{"compound": "clean InP(001)-2×4 with mixed dimers", "system": "reaction NH3(g) → NH2* + H* (dissociative adsorption; NH2 goes to the In atom and H to the P atom) at the two atoms of one dimer (bare In and bare P), 2.77 nm² cell", "method": "HSE06-D3(BJ)//r2SCAN+rVV10", "remark": "its k-points omit Γ, so the gap may be too wide", "theoretical gap of the thin slab with its surface states (before the step) [eV]": 1.68, "highest occupied level of the slab (before the step, relative to vacuum) [eV]": -4.76, "lowest unoccupied level of the slab (before the step, relative to vacuum) [eV]": -3.08, "theoretical gap of the thin slab with its surface states (at the transition state) [eV]": 1.70, "theoretical gap of the thin slab with its surface states (with the products adsorbed) [eV]": 1.67}
{"compound": "F-terminated Si0.5Ge0.5(100)-(2×1) with one F per dimer atom", "system": "etch step (*Si)GeF3 + *Ge-F → *Si + *Ge + GeF4(g) (GeF4 leaving, with a neighbour's F; once the site has reacted with 2 F2), at the Ge that starts bonded to F at 1.70, F at 1.76, F at 1.76, F at 2.27 and Si at 2.37 Å, whose 2.37 Å bond breaks, 1.22 nm² cell", "method": "r2SCAN+rVV10", "remark": "its k-points omit Γ, so the gap may be too wide; one random arrangement of the alloy; the saddle covers only a later part of the step", "theoretical gap of the thin slab with its surface states (at the transition state) [eV]": 0.77}
{"compound": "a-SiO2 at a surface coverage of 4.1 OH/nm²", "system": "reaction O-H* + O-Y(OH)2* → (O)2Y(OH)* + H2O (condensation; following O-H* + YCp3 → O-Y(C5H5)2* + CpH and then O-Y(C5H5)2* + H2O → O-Y(C5H5)(OH)* + CpH and then O-Y(C5H5)(OH)* + H2O → O-Y(OH)2* + CpH; the grafted Y is bonded to two O and one OH of the surface), 1.45 nm² supercell", "method": "HSE06-D3(BJ)//r2SCAN+rVV10", "remark": "a surface group had already gained or lost an atom, unlike in the equation; one patch of a glass that a learned potential made; the starting fragment isn't quite the equation's", "theoretical gap of the thin slab with its surface states (before the step) [eV]": 6.25, "highest occupied level of the slab (before the step, relative to vacuum) [eV]": -8.02, "lowest unoccupied level of the slab (before the step, relative to vacuum) [eV]": -1.77, "theoretical gap of the thin slab with its surface states (at the transition state) [eV]": 6.97}
{"compound": "Si(100)-2×1 slab with the dangling bond of every dimer atom saturated by one H", "system": "reaction Si-H* + P(NMe2)3 → Si-P(NMe2)2* + HNMe2 (ligand exchange on a hydrogen-ended surface), 1.18 nm² supercell", "method": "r2SCAN+rVV10", "remark": "its k-points omit Γ, so the gap may be too wide", "theoretical gap of the thin slab with its surface states (before the step) [eV]": 1.69, "theoretical gap of the thin slab with its surface states (at the transition state) [eV]": 1.34}
{"compound": "Ge(111) surface with each topmost Ge atom bonded to one H atom", "system": "etch step (*Ge)2GeF2 + F2(g) → (*Ge)GeF3 + *GeF (F2 breaking the Ge-Ge back bond; once the site has reacted with 1 HF), 1.25 nm² surface cell", "method": "r2SCAN+rVV10", "remark": "its k-points omit Γ, so the gap may be too wide", "theoretical gap of the thin slab with its surface states (before the step) [eV]": 1.55}
{"compound": "bare Cu2O(111)", "system": "etch step SF4(g) → F (on 1 Cu) + SF3 (on 1 O), with the surface's Cu-Cu, Cu-Cu, Cu-Cu, Cu-Cu and Cu-Cu formed, and Cu-Cu, Cu-Cu, Cu-Cu, Cu-Cu and Cu-Cu parted (SF4 breaking its S-F bond), 1.24 nm² cell", "method": "HSE06-D3(BJ)//r2SCAN+rVV10", "remark": "the reference surface relaxed to a lower form; the surface is metastable, as it has a lower form", "theoretical gap of the thin slab with its surface states (before the step) [eV]": 2.01, "highest occupied level of the slab (before the step, relative to vacuum) [eV]": -5.66, "lowest unoccupied level of the slab (before the step, relative to vacuum) [eV]": -3.64, "theoretical gap of the thin slab with its surface states (with the products adsorbed) [eV]": 2.01}
{"compound": "bare bixbyite Y2O3(111)", "system": "etch step PF3(g) → F (on 3 Y) + PF2 (on 1 O and 1 Y) (PF3 breaking its P-F bond), 1.94 nm² cell", "method": "r2SCAN+rVV10", "theoretical gap of the thin slab with its surface states (before the step) [eV]": 3.49, "theoretical gap of the thin slab with its surface states (with the products adsorbed) [eV]": 3.54}
{"compound": "amorphous Si2N2O with NH2, OH and NH surface densities of 1.7, 3.4 and 3.4 nm⁻², respectively", "system": "etch step (*NH)2(*O)SiF + H2O(g) → (*NH)2SiF(OH) + *OH (H2O breaking the Si-O back bond), Si–F = 1.59 Å, Si–O = 1.64 Å and Si–N = 1.69/1.71 Å at the reacting Si before scission of its 1.64 Å bond, 1.18 nm² supercell", "method": "HSE06-D3(BJ)//r2SCAN+rVV10", "remark": "its edge-sharing tetrahedra may be unusually reactive; one patch of a glass that a learned potential made; one site of one small amorphous model; the surface is metastable, as it has a lower form", "theoretical gap of the thin slab with its surface states (with the products adsorbed) [eV]": 5.27}
{"compound": "β-Si3N4(0001) with 6.0 NH2 and 6.0 NH per nm²", "system": "reaction N-H* + N-AlMe(OiPr)* → (N)2Al(OiPr)* + CH4 (later ligand exchange; following N-H* + AlMe2(OiPr) → N-AlMe(OiPr)* + CH4; the grafted Al is bonded to one N and two NH2 of the surface), 1.50 nm² cell", "method": "HSE06-D3(BJ)//r2SCAN+rVV10", "remark": "other bonds change too", "theoretical gap of the thin slab with its surface states (at the transition state) [eV]": 4.25, "theoretical gap of the thin slab with its surface states (after the step, with any gaseous product gone) [eV]": 4.22, "highest occupied level of the slab (after the step, with any gaseous product gone, relative to vacuum) [eV]": -5.04, "lowest unoccupied level of the slab (after the step, with any gaseous product gone, relative to vacuum) [eV]": -0.82}
{"compound": "GaN(10-10), with one NH2 on each top Ga and one H on each top N", "system": "reaction N-GaMe2* + NH3 + NH3 → N-GaMe(NH2)* + CH4 + NH3 (co-reactant's ligand exchange; following N-H* + GaMe3 → N-GaMe2* + CH4; the grafted Ga is bonded to one N and one NH2 of the surface), 0.99 nm² cell", "method": "r2SCAN+rVV10", "theoretical gap of the thin slab with its surface states (before the step) [eV]": 2.56, "theoretical gap of the thin slab with its surface states (at the transition state) [eV]": 2.49, "theoretical gap of the thin slab with its surface states (after the step, with any gaseous product gone) [eV]": 2.50}